DFT results

Compound & Space group & Case & Functional & Result \\
\hline
BaF7FeMn & P2_1/c, #14 & (10-2) surface, outermost layer F, subsurface F, F and F & r²SCAN+U & local moment on the iron atoms nearest the surface 4.00 Bohr magnetons; local moment on the manganese atoms nearest the surface 4.17 Bohr magnetons \\
CrAsO4 & Pnma & (110) surface, ending in O (out of 3 O) over 2 O (out of 3 O) and O & r²SCAN+U & local moment on the chromium atoms nearest the surface 2.38 Bohr magnetons \\